First-principles data

## Cu3Sn (P63/mmc), (10-10) face
r2SCAN meta-GGA results
surface energy: 0.93 J/m2

## BaPd6Ga4 (P-6m2), (0001) face
r2SCAN meta-GGA results
surface energy: 1.11 J/m2

## ZrTaRu2 (P4/mmm), (212) face
r2SCAN meta-GGA results
surface energy: 2.25 J/m2

## Zr6FeAl2 (P-62m), (21-30) face
r2SCAN+rVV10 results
surface energy: 1.98 J/m2

## AgSn2Sb3 (Cc), (13-3) face
r2SCAN+rVV10 results
surface energy: 0.57 J/m2

## Pd5HgSb (P4/mmm), (201) face
r2SCAN meta-GGA results
surface energy: 1.27 J/m2

## Zn2WO4 (C2/c), (24-1) face
r2SCAN meta-GGA results
surface energy: 0.38 J/m2

## GaGeSb (P-3m1), (01-13) face
r2SCAN+rVV10 results
surface energy: 0.83 J/m2

## W3Cr (Fm-3m), (111) face
r2SCAN meta-GGA results
surface energy: 3.55 J/m2

## Nb3B2 (P4/mbm), (201) face
r2SCAN meta-GGA results
surface energy: 2.95 J/m2

## TiNiSi-type MnNiGe, (210) face
r2SCAN meta-GGA results
surface energy: 1.34 J/m2

## CdUF6 (Fm-3m), (111) surface
r2SCAN+rVV10 results
surface energy: 0.62 J/m2